DFT results

| compound | method | remark | reaction energy at infinite separation of the adsorbed species [eV] |
|---|---|---|---|
| reaction Ir(C2H4)2(Cp)* → Ir(C2H4)2* + (Cp)* on Ir(111) | RPBE//rev-vdW-DF2 | this method puts whole depositions too far uphill | -1.78 |